a KTlBr₄(001) slab (#52) (outermost layer 2 Br, subsurface TlBr₂, from the bulk band edges) was studied in HSE, where its electron affinity equals 5.0 eV. Within HSE, a LaGaOSe₂(100) slab (#29) (outermost layer half a plane of La₂Se₂, subsurface Se, from the bulk band edges) is found to have an electron affinity of 2.6 eV. a Sr₃Mn₂O₈(0001) slab (#166) (outermost layer Sr, subsurface 3 O, from the bulk band edges) was studied in HSE, where its electron affinity equals 1.1 eV. Within HSE, a FeMoO₄(010) slab (#13) (outermost layer 2 O, subsurface Mo, from the bulk band edges) is found to have an electron affinity of 5.6 eV.